First-principles data

| crystal | space group | case | theory | energy of substitution [eV] |
|---|---|---|---|---|
| ZrSe2 | Pca21 | S substituting for Se (4-fold site), 1 in 16 | r2SCAN meta-GGA | -0.36 |